We ran DFT (r2SCAN) on Ti8Si (Fmmm) and found that its V/N is 16.9 A^3/atom.